Simulation summary

* Cs2SeF2BrCl3 (Fmm2): DFT-PBEsol (remark: doubtful: the cell and its end members may not have kept one structure) E_mix (ref. Cs2SeF2Cl4 and Cs2SeF2Br4, both I4/mmm) 2.107 meV/atom
* Cs2SeF2Br3Cl (Fmm2): r2SCAN+D3(BJ)-ATM (remark: doubtful: the cell and its end members may not have kept one structure) E_mix (ref. Cs2SeF2Cl4 and Cs2SeF2Br4, both I4/mmm) 2.365 meV/atom